According to PBEsol on HSE06 geometries, interstitial Cu in alpha-Al2O3 (R-3c) (charge +3, spin 1, about S6 symmetry, nucleus: Al with 6 O at 1.80 to 2.11 Å, 2.85 Å from the atom with the most spin, mean of 6 alike) has an aluminum-27 nuclear quadrupole coupling eQV_zz/h of -2.89 MHz and a ∫(ρ↑ − ρ↓) dV over the atom's Voronoi cell of -0.001 electrons.